DFT results

Calculations on Mg₂VSe₄F [P2₁] with r2SCAN+rVV10 (remark: the magnetic order is undecided) yield a max. atomic moment of 1.26 Bohr magnetons, a spontaneous magnetization of 0.07 T, an absolute spin polarisation at the Fermi level of 69 % and an E(lowest non-FM order) − E(FM) of 2 meV per magnetic atom. Calculations on Mg₇Al₂₂O₄₀ [Cm] with r²SCAN yield a mean atomic volume of 9.4 Å³/atom.